Ag4Sn (C2/m) by PBEsol => lowest optical phonon frequency at Γ (imaginary shown as negative) 80.22 cm-1
Ta4Pt5Pd (#123), uniaxial strain ∥ [100]: +4.5%, transverse dimensions constant by HISS+SOC => density of states N(E) averaged over approximately EF ± 0.2 eV 0.530 states/eV per atom
Ag3AsS4 (#31), +6.75% shear, axes [100] and [010] by r²SCAN (remark: doubtful: the cell may not be fully relaxed) => electron band mass 0.17 m₀
SnTeS4 (#2), +1% (100) biaxial strain by rev-vdW-DF2 => electron band mass 0.56 m₀
Ge2Si5C (#156), under 3 GPa pressure by PBEsol => density of states N(E) averaged over approximately EF ± 0.2 eV 0.133 states/eV per atom
BaMnNiAs2 (I-4m2), spins 120° spiral by r²SCAN => net spin moment 0.00 Bohr magnetons per atom
HfTi2C2 (P3m1), at 10 GPa by PBEsol => calculated E_gap 0.00 eV
MnIr3 (#139), UUD spin structure by HISS => net spin moment 0.34 Bohr magnetons per atom